| Compound | System | Functional | Remark | Result |
|---|---|---|---|---|
| conversion of surface-bound cyclo[CH(O)CHCHCHCHCH] to cyclo[CCHCH(O)CHCHCH] by O adatoms, with OH* as co-product, on Ir(111) | - | harmonic transition-state theory on optB88-vdW//rev-vdW-DF2 | the same calculation in rev-vdW-DF2 missed its lab check on barriers | log10 of the forward reaction rate per site in s⁻¹ at unit coverages and 200 °C -4.2; log10 of the forward reaction rate per site in s⁻¹ at unit coverages and 300 °C -1.1; log10 of the forward reaction rate per site in s⁻¹ at unit coverages and 400 °C 1.0; log10 of the reverse reaction rate per site in s⁻¹ at unit coverages and 300 °C 5.5 |
| loss of one I atom from adsorbed SiH3I to the surface, forming SiH3* and I*, on Si-terminated CoSi2(111) | - | harmonic transition-state theory on rev-vdW-DF2 | this method missed its lab check on barriers | lg(k_fwd/s⁻¹) at 200 °C 6.7; lg(k_fwd/s⁻¹) at 300 °C 7.6; lg(k_fwd/s⁻¹) at 400 °C 8.2; log10 of the reverse reaction rate per site in s⁻¹ at unit coverages and 300 °C -2.7; log10 of the reaction probability per incident gas molecule at 300 °C -4.9 |
| the reaction MoO(NH)(OH)* → MoO(OH)* + NH* on Mo/N-terminated β-Mo2N(001) | - | harmonic transition-state theory on r2SCAN+rVV10//rev-vdW-DF2 | the same calculation in rev-vdW-DF2 missed its lab check on barriers | lg(k_fwd/s⁻¹) at 200 °C 3.7; lg(k_fwd/s⁻¹) at 300 °C 5.3; lg(k_fwd/s⁻¹) at 400 °C 6.4; log10 of the reverse reaction rate per site in s⁻¹ at unit coverages and 300 °C 1.5 |
| the reaction Ni(tmeda)(C2H5)Cl* → Ni(tmeda)(C2H4)Cl* + H* on Al/Ni-terminated NiAl(110) | tmeda: tetramethylethylenediamine | harmonic transition-state theory on optB88-vdW//rev-vdW-DF2 | the same calculation in rev-vdW-DF2 missed its lab check on barriers | lg(k_fwd/s⁻¹) at 200 °C -2.6; lg(k_fwd/s⁻¹) at 300 °C 0.0; lg(k_fwd/s⁻¹) at 400 °C 1.8 |
| the reaction MoF* → Mo* + F* on Si-terminated tetragonal MoSi2(112) precovered with 12.1 F per nm² | 1.24 nm² cell | harmonic transition-state theory on r2SCAN+rVV10//rev-vdW-DF2 | the same calculation in rev-vdW-DF2 missed its lab check on clean surfaces' barriers; the surface itself rearranges; the barrier may be too high, as the path starts above the reactants' lowest state; the layer rearranges into a higher form than its reference, and a lower one may exist; may include a further rebuilding of the surface; may be too fast, as any rise to the separated fragments isn't counted | lg(k_fwd/s⁻¹) at 200 °C -11.7; lg(k_fwd/s⁻¹) at 300 °C -7.5; lg(k_fwd/s⁻¹) at 400 °C -4.6 |
| reaction NH* + O* → OH* + N* on Si-terminated MnP-type RhSi(011) (axes b < a < c) | - | harmonic transition-state theory on rev-vdW-DF2 | this method missed its lab check on barriers; a lower minimum lies just before the saddle | log10 of the forward reaction rate per site in s⁻¹ at unit coverages and 200 °C 13.0; log10 of the forward reaction rate per site in s⁻¹ at unit coverages and 300 °C 13.1; log10 of the forward reaction rate per site in s⁻¹ at unit coverages and 400 °C 13.1 |
| reaction TaI* → Ta* + I* on N-terminated ε-TaN(10-11) | - | harmonic transition-state theory on optB88-vdW//rev-vdW-DF2 | the same calculation in rev-vdW-DF2 missed its lab check on barriers | lg(k_fwd/s⁻¹) at 200 °C 8.4; lg(k_fwd/s⁻¹) at 300 °C 9.1; lg(k_fwd/s⁻¹) at 400 °C 9.6; log10 of the reverse reaction rate per site in s⁻¹ at unit coverages and 300 °C 11.3 |
| CH2CHCHCO(ads) → CHCHCHCO(ads) + H(ads) on the Rh(211) surface | - | harmonic transition-state theory on optB88-vdW//rev-vdW-DF2 | the same calculation in rev-vdW-DF2 missed its lab check on barriers | lg(k_fwd/s⁻¹) at 200 °C 7.0; lg(k_fwd/s⁻¹) at 300 °C 8.0; lg(k_fwd/s⁻¹) at 400 °C 8.7; log10 of the reverse reaction rate per site in s⁻¹ at unit coverages and 300 °C 7.0; log10 of the reaction probability per incident gas molecule at 300 °C 0.0 |
| IrCl(CO)2(ads) → Ir(CO)2(ads) + Cl(ads) on IrAl(110) with mixed Al/Ir termination | - | harmonic transition-state theory on r2SCAN+rVV10//rev-vdW-DF2 | the same calculation in rev-vdW-DF2 missed its lab check on barriers | lg(k_fwd/s⁻¹) at 200 °C 8.4; lg(k_fwd/s⁻¹) at 300 °C 9.0; lg(k_fwd/s⁻¹) at 400 °C 9.5; log10 of the reverse reaction rate per site in s⁻¹ at unit coverages and 300 °C 5.3 |
| reaction AlH3(N(CH3)3)* → AlH3* + N(CH3)3* on Al-terminated RuAl(100) precovered with 14.9 Al per nm² | 1.07 nm² cell | harmonic transition-state theory on r2SCAN+rVV10//rev-vdW-DF2 | the same calculation in rev-vdW-DF2 missed its lab check on clean surfaces' barriers; a bond is so stretched that an adsorbate may be little more than its pieces; an adsorbed state may be short-lived; the barrier may be far too high, as the path may not begin at the reactant's lowest pose; the layer is metastable; only an estimate, as no saddle converged; may be too fast, as any rise to the separated fragments isn't counted | lg(k_fwd/s⁻¹) at 200 °C 6.7; lg(k_fwd/s⁻¹) at 300 °C 7.9; lg(k_fwd/s⁻¹) at 400 °C 8.8 |
| reaction Ni(Me-amd)* → Ni* + Me-amd* on Ni(111) | Me-amd: N,N'-dimethylacetamidinate | harmonic transition-state theory on r2SCAN+rVV10//rev-vdW-DF2 | the same calculation in rev-vdW-DF2 missed its lab check on barriers | lg(k_fwd/s⁻¹) at 200 °C 7.7; lg(k_fwd/s⁻¹) at 300 °C 8.6; lg(k_fwd/s⁻¹) at 400 °C 9.3; log10 of the reverse reaction rate per site in s⁻¹ at unit coverages and 300 °C 9.7 |
| reaction Ru(CH2CHCHCH2)(PhEt)* → Ru(cyclo[C(CHCH3)CHCHCHCHCH])(CH2CHCHCH2)* + H* on Ru(0001) precovered with 7.5 H per nm² | 1.59 nm² cell, PhEt: ethylbenzene | harmonic transition-state theory on optB88-vdW//rev-vdW-DF2 | the same calculation in rev-vdW-DF2 missed its lab check on clean surfaces' barriers; may be too fast, as any rise to the separated fragments isn't counted | lg(k_fwd/s⁻¹) at 200 °C 8.9; lg(k_fwd/s⁻¹) at 300 °C 9.6; lg(k_fwd/s⁻¹) at 400 °C 10.1; log10(sr) at 300 °C, with sr the reactive sticking coefficient without blocking by the layer 0.0 |
| surface reaction RhI* → Rh* + I* on the Al/Rh-terminated RhAl(110) surface | - | harmonic transition-state theory on optB88-vdW//rev-vdW-DF2 | the same calculation in rev-vdW-DF2 missed its lab check on barriers | lg(k_fwd/s⁻¹) at 200 °C 8.9; lg(k_fwd/s⁻¹) at 300 °C 9.5; lg(k_fwd/s⁻¹) at 400 °C 10.0; log10 of the reverse reaction rate per site in s⁻¹ at unit coverages and 300 °C 10.3 |
| elementary step *CH2CHC → *CHCHC + *H on the Si/Ti-terminated (131) facet of TiSi2 (C54 structure, a < b < c) | - | harmonic transition-state theory on r2SCAN+rVV10//rev-vdW-DF2 | the same calculation in rev-vdW-DF2 missed its lab check on barriers; the barrier may be too low, as DFT didn't follow the whole path | lg(k_fwd/s⁻¹) at 200 °C 2.7; lg(k_fwd/s⁻¹) at 300 °C 4.4; lg(k_fwd/s⁻¹) at 400 °C 5.6; log10 of the reverse reaction rate per site in s⁻¹ at unit coverages and 300 °C 5.9 |
| the reaction cyclo[C(CHCH)CHCHCHCH]* → cyclo[C(CCH)CHCHCHCH]* + H* on Al/Co-terminated CoAl(110) | - | harmonic transition-state theory on optB88-vdW//rev-vdW-DF2 | the same calculation in rev-vdW-DF2 missed its lab check on barriers | lg(k_fwd/s⁻¹) at 200 °C 6.0; lg(k_fwd/s⁻¹) at 300 °C 7.2; lg(k_fwd/s⁻¹) at 400 °C 8.1; log10 of the reverse reaction rate per site in s⁻¹ at unit coverages and 300 °C 3.5 |
| SiFI* -> SiI* + F* on δ-Ni2Si(100) with Ni termination, in the b < a < c setting | - | harmonic transition-state theory on rev-vdW-DF2 | this method missed its lab check on barriers; an adsorbate has partly split | lg(k_fwd/s⁻¹) at 200 °C -0.9; lg(k_fwd/s⁻¹) at 300 °C 1.4; lg(k_fwd/s⁻¹) at 400 °C 3.1 |